the gas-phase reaction WF6 + SiCl(OSiH3)3 → WClF5 + SiF(OSiH3)3, second reactant: a molecular model of a chloride; surface modeled: silica by ωB97M-V//ωB97X-D3(BJ) (remark: not checked against measurements) → molar Gibbs energy change on reaction at 100 °C and a pressure of 1 bar -10.8 kJ mol⁻¹, molar Gibbs energy change on reaction at 200 °C and a pressure of 1 bar -11.9 kJ mol⁻¹, molar Gibbs energy change on reaction at 300 °C and a pressure of 1 bar -13.1 kJ mol⁻¹, molar Gibbs energy change on reaction at 400 °C and a pressure of 1 bar -14.3 kJ mol⁻¹
bare TiN(100) surface, N atom (in C4H12HfN2; bonded to 2 C and Hf, and to Ti of the surface) of the adsorbed product of the step Hf(NMe2)3* → Hf(NMe2)2* + NMe2* (earlier: Hf(NMe2)4 dissociates at its bond to NMe2), areal coverage of 0.86 per square nanometer by r2SCAN ΔSCF on r2SCAN+rVV10 geometries (remark: not checked against measurements; the program warned about the relaxation's electronic state; the product may have lower forms) → vacuum-referenced N 1s binding-energy shift (work function of the adsorbate-free surface added) vs. N bonded to 2 C and Hf in gas-phase tetrakis(dimethylamino)hafnium -1.31 eV, N 1s BE shift (initial-state only, adsorbate-free surface WF added, vs. N bound to 2 C and Hf in Hf(NMe2)4 gas) 0.66 eV, final-state (screening) part of the N 1s shift (relative to N bonded to 2 C and Hf in gaseous Hf(NMe2)4, after adding the adsorbate-free surface's work function) -1.97 eV
a-InGaZnO4 (6.9 OH/nm²), band of the Al-O stretch of O bonded to Al, Ga and In (mixed with the Ga-O stretch of O bonded to Al, Ga and In; the higher in wavenumber of 2 such; one mode per cell) at the reacting site after the step O-H* + O-AlMe2* → (O)2AlMe* + CH4 (earlier: AlMe3 monomer binds at O-H and loses Me as CH4), lateral cell size 1.2 nm² by r2SCAN+rVV10 (remark: one small patch, and a learned potential made the glass; the product may have lower forms) → mean length of the bonds involved in the stretch 1.800 Å
clean GaAs (110) facet, reaction Bi(CH3)3(g) → Bi(CH3)2* + CH3* (dissociative adsorption; Bi(CH3)2 goes to the As atom and CH3 to the Ga atom) at two bonded surface atoms (bare Ga and bare As), 1.35 nm² slab cell by transition-state theory on HSE06-D3(BJ)//r2SCAN+rVV10 (remark: r2SCAN+rVV10 missed its lab check on barriers) → log₁₀ of the rate of crossing the barrier from the gas, per free site, in s⁻¹, at p = 1 Torr and T = 400 °C -0.9, log₁₀ of the rate of crossing the barrier from the gas, per free site, in s⁻¹, at p = 1 Torr and T = 550 °C -0.7, log₁₀ of the rate of crossing the barrier from the gas, per free site, in s⁻¹, at p = 1 Torr and T = 700 °C -0.4, log10[k(400 °C)/s⁻¹], starting from the adsorbed state 3.0, log10[k(550 °C)/s⁻¹], starting from the adsorbed state 4.7, log10[k(700 °C)/s⁻¹], starting from the adsorbed state 5.9
thermal ALD of Ir on Ir(100) from Ir(cod)Cp, then O2, then H2, doses: 10 Pa for 2 s then 100 Pa for 10 s then 100 Pa for 10 s, with 5 s purges, cod: 1,5-cyclooctadiene by a mean-field microkinetic model on rev-vdW-DF2 (worse than guessing on published processes) (remark: this model missed its lab check; the model has no sink for the precursor's carbon, so any that stays limits growth; no sign that the precursor is stable; the precursor may go on decomposing, so the real window may end far lower; the film may be impure; near this end, the outcome rests on a by-product's vapour pressure, which is very unsure; near this end, etching may be this functional's error) → high-temperature end of the ALD window for a scan from 50 to 400 °C 350 °C
C (carbon) [No. 227], point defect Ni_{C}, charge -2, spin 1, about C3v symmetry, nucleus: Ni with 4 C at 1.77 to 1.78 Å, part of the defect and with the most spin by r2SCAN on HSE06 geometries (remark: transition-metal guests' couplings missed their lab check; much of the isotropic part may be the PAW potential's error; the orbital term is left out, and may be large) → isotropic ⁶¹Ni hyperfine interaction 22.6 MHz
P21/c Hf0.5Zr0.5O2 co-doped with 3.12% Al on the cation sublattice and 1.56% H on the anion sublattice, zero external stress, random alloy modelled by one Zr16Hf15AlO63H SQS by HSE → mean static dielectric constant at fixed strain 17.7, minimum principal static dielectric constant (clamped, constant strain) 15.0, intermediate principal component of the static permittivity tensor (clamped) 18.4, highest principal component of the static clamped-strain permittivity 19.8
a Ga vacancy near the interface of SiO2 on the polar faces of GaN, 5.9 Å into the GaN from interface 1, the Ga face, (0001), of GaN against SiO2, at a site bonded to 4 N by HSE (remark: one site in one model; a metastable level; a broken-symmetry spin state; this method missed its lab check) → defect transition level (+1/0) above EV of GaN 0.73 eV, thermodynamic transition level (+1/0), energy below the conduction band edge of GaN 2.48 eV, +1/0 CTL referenced to the VBM of amorphous SiO2 1.75 eV, E_CBM(a-SiO2) − ε(+1/0) 5.73 eV
the reaction CH3CH2OH* → CH3CHOH* + H* on Ru(0001) precovered with 1.9 chd per nm², 1.59 nm² cell, chd: 1,3-cyclohexadiene by r2SCAN+rVV10//rev-vdW-DF2 (remark: the same calculation in rev-vdW-DF2 missed its lab check on clean surfaces' barriers; the clean surface's cell may differ in width) → difference in gas-referenced transition-state energy between the covered and clean surfaces (covered − clean) 0.43 eV
gaseous MnCp(CO)2(N2), name: dicarbonyl(cyclopentadienyl)(dinitrogen)manganese by G0W0@ωB97X-D3(BJ)//ωB97X-D3(BJ) (remark: not checked against measurements) → binding energy of occupied level 7 counted down from the HOMO, degenerate levels counted once 13.8 eV, binding energy of occupied level 8 counted down from the HOMO, degenerate levels counted once 14.3 eV, binding energy of occupied level 9 counted down from the HOMO, degenerate levels counted once 14.3 eV, binding energy of occupied level 10 counted down from the HOMO, degenerate levels counted once 15.0 eV, binding energy of occupied level 11 counted down from the HOMO, degenerate levels counted once 15.4 eV, binding energy of occupied level 12 counted down from the HOMO, degenerate levels counted once 15.8 eV
alpha-aluminum oxide [No. 167], point defect Pt_{Al}, charge -2, spin 1/2, about C1 symmetry, nucleus: O with 3 Al at 1.76 to 1.89 Å and 1 Pt at 2.02 Å, 2.02 Å from the atom with the most spin by HSE (remark: this charge is never the stable one) → ¹⁷O hyperfine coupling (Axx + Ayy + Azz)/3 -6.65 MHz, ¹⁷O dipolar hyperfine coupling T (A∥ = a_iso + 2T) -6.16 MHz, ¹⁷O quadrupole coupling constant 1.77 MHz, quadrupole asymmetry parameter 0.18, integrated spin magnetization in the atom's Voronoi volume 0.037 electrons, integrated s spin density inside the atomic PAW sphere 0.001 electrons
WF6 adsorbed on α-cristobalite SiO2(101) with 4.9 Cl per nm², coverage 0.61 per nm², intact by ωB97M-V//r2SCAN+rVV10 (remark: not checked against measurements) → adsorption energy (negative if bound) -0.30 eV
isolated Co adatom on Cu(110) under 1.5% biaxial tensile strain by transition-state theory on RPBE with r2SCAN+rVV10's prefactor (remark: not checked against measurements; the adatom is metastable, as it's lower once it enters or rearranges the surface; the prefactor is assumed, and may be tenfold off) → exchange frequency per pathway with a surface atom at 25 °C 1.1e+07 s⁻¹, exchange frequency per pathway with a surface atom at 100 °C 1.3e+08 s⁻¹, exchange frequency per pathway with a surface atom at 250 °C 2.2e+09 s⁻¹, exchange frequency per pathway with a surface atom at 400 °C 1.1e+10 s⁻¹
C on N's site with added H near the interface of Al2O3 on GaN(0001), d = 4.1 Å into GaN, interface 1: Ga-polar GaN(0001)/Al2O3 by HSE (remark: one site in one model) → total spin moment in charge state 0 0.00 μ_B
the aqueous cleavage of the Si-O bond of Si(OSiH3)F2-OSiH3 (a cluster model of SiO2) by HF2⁻, no further explicit waters, etchant at 1 mol/L, associative path by PBE0-D3(BJ)/SMD//B3LYP-D4 (remark: this method missed its lab check; with so few waters the separated reactants lie too high, so the etchant seems too reactive) → Gibbs free energy of TS3 (Si-O bond cleavage) relative to the separated reactants at 25 °C 4.7 kJ mol⁻¹, G(product complex) − G(separated reactants) at 25 °C -19.1 kJ mol⁻¹
isolated Ta adatom on Ti(0001) under 3% biaxial tensile strain by GGA-PBEsol (remark: functionals disagree on its spin) → adatom–Ti bond length (shortest) at the lowest-barrier diffusion transition state 2.38 Å, height above the topmost atom of the clean surface at the saddle point of the lowest-barrier hop 1.58 Å, absolute value of the Hirshfeld-projected spin moment on the adatom, easiest-hop TS 0.16 μ_B